According to DFT-LDA, the hexagonal Ba$_{3}$Ca(11$\bar{2}$0) surface (No. 187) (4.2 Å thick film) (remark: doubtful: a label or description may not fit the structure that was computed) has a work function of 2.54 eV.